According to HSE, cubic NbIr₃ [Pm3̄m, cubic] has an electronic density of states near the Fermi level (within about 0.2 eV) of 0.243 states/eV per atom and a mean Fermi velocity ⟨v_F⟩ of 8.040 10⁵ m/s. At the HSE level, the (100) surface plane of tetragonal Y₃PSb₂ [I4/mmm, tetragonal] (4.2 Å thin film) shows an ionization potential (IP) of 4.41 eV. According to PET-MAD-S 1.6 (machine-learned potential), substitutional P on the C site (PC) (site 2 of 3) in rhombohedral Ta₄TiC₅ [R3̄m, rhombohedral] (on 1 of 20 sublattice sites) has a substitution energy of 1.84 eV. At the HSE level, rhombohedral Co₂Pd₂Ni [R3m, rhombohedral] shows a computed bandgap of 0.00 eV.